DFT results

compound; symmetry; functional; result
TaRu2RhAl2; P4mm; SCAN+rVV10; average DOS within approximately ±0.4 eV of the Fermi level 0.531 states/eV per atom
WIr3; Pmmn; r2SCAN; E_form -0.34 eV atom⁻¹